Formula	Space group	Theory	Remark	Bulk over shear modulus	Longitudinal sound speed [km/s]	Transverse sound speed [km/s]	Mean sound speed [km/s]	Debye temperature [K]	Minimum lattice thermal conductivity [W/(m K)]
orthorhombic Ti₅VIr₆	#71	DFT-r2SCAN	metallic, and in good metals electrons carry most of the heat	2.26	5.36	2.83	3.17	384	1.0